[PBEsol] V2WNb2C5 (R-3m), +2% biaxial strain in the (0001) plane: density of states N(E) averaged over approximately E_F ± 0.2 eV = 0.517 states/eV per atom, ΔE vs. the undeformed cell = 13.36 meV atom⁻¹, average in-plane normal stress (+ tensile, − compressive) = 10.75 GPa
[PBEsol] ZrGeSi2O8 (C2), -4.5% biaxial strain in the (100) plane (remark: doubtful): m_h* (harmonic average over directions) = 3.134 m₀
[r2SCAN] SiGe (Ama2), uniaxial strain ∥ [100]: +1.6%: lowest zone-centre optic mode frequency (negative when imaginary) = 80.77 cm-1
[PBE] PbSnO2 (R3m), biaxially strained by +1.5% in the (0001) plane: ΔE vs. the undeformed cell = 2.134 meV atom⁻¹, average in-plane normal stress (+ tensile, − compressive) = 1.204 GPa
[PET-OMat-S (machine-learned potential)] Y6ScInN8 (C2/m), uniaxial strain ∥ [001]: +1.5%: ΔE vs. the undeformed cell = 2.410 meV atom⁻¹, σ_uniaxial (tensile > 0) = 3.657 GPa
[PBEsol] AuCu4Al5 (Cm): calculated bandgap energy = 0.00 eV
[PBEsol] Zr3Cu4Ga2 (P-62m): mass density = 7.864 g/cc, mean nearest-neighbour distance = 2.529 Å, lattice parameter a = 6.425 Å, cell length c = 3.942 Å, average of the 9 shortest interatomic distances from the Ga site = 2.688 Å
[PBE] Sr2TiOsS6 (I4/m): formation enthalpy = -1.14 eV per atom
[PBEsol] Sn2HfZrO6 (Fm-3m): V/N = 13.9 Å³ per atom
[PBEsol] Ba2ScTaO6 (P4/mmm): VRH shear modulus G = 100.5 GPa, Young's modulus E in the Hill approximation = 249.3 GPa, elastic stiffness constant C11 = 334.8 GPa, elastic stiffness constant C12 = 88.70 GPa, elastic stiffness constant C13 = 81.19 GPa
[PBE] ScBN2 (R-3m): lowest zone-centre optic mode frequency (negative when imaginary) = -520.1 cm-1
[PBE+D3(BJ)] Sc2Bi2S3 (R-3m): V/N = 24.3 Å³ per atom
[PBEsol] InGaAl2Sb4 (Cm), +1% uniaxial strain along [001]: lattice parameter a = 14.55 Å, b-axis lattice constant = 4.391 Å, cell length c = 7.710 Å, mass density = 4.967 g/cc, mean nearest-neighbour distance = 2.671 Å, shortest In nearest-neighbour distance = 2.784 Å
[LDA] Ge2CO2 (I-4m2): V/N = 11.4 Å³ per atom
[PBE] MnCoPtNi5 (Pmmm): lattice parameter a = 3.651 Å, b-axis lattice constant = 5.087 Å, cell length c = 5.107 Å, mass density = 10.55 g/cc, mean nearest-neighbour distance = 2.530 Å, shortest Ni nearest-neighbour distance = 2.517 Å
[EAM (force field)] Ti3MoCo2 (Fmm2), uniaxial strain ∥ [100]: +3%: ΔE vs. the undeformed cell = 5.407 meV atom⁻¹, σ_uniaxial (tensile > 0) = 3.705 GPa